{"compound": "C diffusion along the (10-12)[1-210] symmetric tilt grain boundary in hcp Ru", "method": "r2SCAN", "remark": "this method missed its lab check", "migration barrier of the interstitial C (along [1-210]) [eV]": 0.82, "migration barrier of the interstitial C (along [10-1-1]) [eV]": 2.09}